[DFT-PBEsol] TaPt₅Zn [P4/mmm]: V/N = 15.7 Å^3/atom
[r2SCAN+U] Th2S3-type Ti₂O₃ [Pnma], (013)-oriented surface (remark: with the H2O split): energy change upon H₂O adsorption on a metal or metalloid ion = -0.88 eV, relative energy of adsorption ΔEad(H₂O) − ΔEad(NH₃) at a surface metal or metalloid ion = 0.17 eV